Formula & Case & Theory & Remark & Dissociation energy at 0 K [eV] \\
\hline
the gas-phase dissociation Sn(hmds)⁺ → Sn⁺ + hmds & hmds: bis(trimethylsilyl)amido & ωB97M-V//ωB97X-D3(BJ) & not checked against measurements & 4.54 \\